{"formula": "trigonal InSeBr", "sg": "#156", "xc": "rev-vdW-DF2", "E_f [eV/atom]": -0.76}
{"formula": "BeCdHgTe3", "sg": "P3m1", "xc": "r2SCAN meta-GGA", "density [g cm⁻³]": 6.279, "avg. NN distance rNN [Å]": 2.644, "a-axis lattice constant [Å]": 4.429, "c-axis lattice parameter [Å]": 10.97, "d_avg (Te site to first-shell neighbours) [Å]": 2.706}